DFT results

reaction Mo(acac)2* + O* → Mo(acac)* + CH3C(O)2CHC(CH3)O* on Mo(321), acac: acetylacetonate by rev-vdW-DF2 (remark: this method puts whole depositions too far uphill) -> reaction energy E_rxn, non-interacting separate adsorbates 0.55 eV
the reaction SiCl4* → SiCl3* + Cl* on Ru(0001) by rev-vdW-DF2 (remark: not checked against measurements) -> reaction energy E_rxn, non-interacting separate adsorbates -2.45 eV
amorphous Al2O3 with 7.2 OH/nm², reaction O-H* + AsH3 → O-AsH2* + H2, lateral cell area: 1.11 nm² by ωB97M-V//r²SCAN+rVV10 (remark: not checked against measurements; a product has no bond to the surface, and might desorb; includes a surface proton's move; one patch of a glass that a learned potential made; the slab has a lower form) -> reaction energy to the adsorbed products, relative to the separated reactants 0.38 eV, reaction energy including product desorption, relative to the separated reactants 0.50 eV, E(separated products) − E(separated reactants), with the surface annealed 0.24 eV, energy cost of desorbing the volatile by-product 0.13 eV
amorphous SiO2 with 4.1 OH/nm², reaction Mo(cht)(CO)3 → Mo(cht)(CO)2* + CO (Mo(cht)(CO)3 = tricarbonyl(cycloheptatriene)molybdenum) at a full inhibitor layer of trimethoxy(propyl)silane (bound by Si(nPr)(OMe)3 + H* → SiC5H13O2* + CH4O; 2.8 per nm²), less one molecule per cell,, lateral cell area: 1.45 nm² by r²SCAN+rVV10 (remark: not checked against measurements; one patch of a glass that a learned potential made; the slab has a lower form) -> reaction energy to the adsorbed products, relative to the separated reactants 0.47 eV, reaction energy including product desorption, relative to the separated reactants 0.76 eV
elementary step CO* -> C* + O* on the Rh(211) surface by RPBE//rev-vdW-DF2 (remark: not checked against measurements) -> reaction energy E_rxn, non-interacting separate adsorbates 0.75 eV
WF6* + SiCl3* → WF5* + SiCl3F* on tetragonal WSi2(112) (Si termination) by r²SCAN+rVV10//rev-vdW-DF2 (remark: this method puts whole depositions too far uphill) -> reaction energy E_rxn, non-interacting separate adsorbates 0.14 eV
otherwise H-terminated 4H-SiC(11-20), reaction SiCl2(g) → SiCl2* (addition to dangling bonds; one Si atom bonds to the bare site) at a bare Si atom, next to an H-covered C atom, in-plane cell area 1.07 nm² by ωB97M-V//r²SCAN+rVV10 (remark: not checked against measurements) -> reaction energy relative to the separated reactants -1.71 eV
Al(CH3)ClF(a) → Al(CH3)F(a) + Cl(a) on the Al-terminated (110) face of Al3Ti by rev-vdW-DF2 (remark: this method puts whole depositions too far uphill) -> reaction energy E_rxn, non-interacting separate adsorbates 0.25 eV
clean tungsten (110) surface, reaction HCOOH → O2CH* + H* (by O-H scission), lateral cell area: 1.13 nm² by optB88-vdW//r²SCAN+rVV10 (remark: not checked against measurements) -> reaction energy to the adsorbed products, relative to the separated reactants -2.66 eV
elementary step MoO(OH)Cl2* → MoOCl2* + OH* over the Si termination of hexagonal MoSi2(10-11) by optB88-vdW//rev-vdW-DF2 (remark: this method puts whole depositions too far uphill) -> reaction energy E_rxn, non-interacting separate adsorbates -0.91 eV
reaction SiCl2OCH(CH2N(CH3)2)(CH3)* → dmap* + SiCl2* on Ni/Si-terminated NiSi(010) (axes b < a < c), dmap: 1-dimethylamino-2-propoxide by optB88-vdW//rev-vdW-DF2 (remark: not checked against measurements; the surface itself rearranges) -> reaction energy E_rxn, non-interacting separate adsorbates -0.29 eV
amorphous HfO2 with 6.7 OH per nm², reaction O-H* + Ru(tmm)(CO)3 → O-Ru(CO)3(tmm·H)* (Ru(tmm)(CO)3 = tricarbonyl(trimethylenemethane)ruthenium) at a full inhibitor layer of acetylacetone (enol) (bound by Hacac + OH* → C5H7O2* + H2O; 3.3 per nm²), less one molecule per cell,, 1.19 nm² cell by HSE06-D3(BJ)//r²SCAN+rVV10 (remark: not checked against measurements; one patch of a glass that a learned potential made) -> reaction energy to the adsorbed products, relative to the separated reactants 1.01 eV
surface dissociation step TiH(NH)F* + * → Ti(NH)F* + H* on N/Ti-terminated TiN(100) by r²SCAN+rVV10//rev-vdW-DF2 (remark: this method puts whole depositions too far uphill) -> reaction energy E_rxn, non-interacting separate adsorbates 0.96 eV
CH3C(O)CHC(CH)O(a) → CH3C(O)CHC(C)O(a) + H(a) on the Si-terminated (111) face of CoSi2 by rev-vdW-DF2 (remark: not checked against measurements; the surface itself rearranges) -> reaction energy E_rxn, non-interacting separate adsorbates 0.22 eV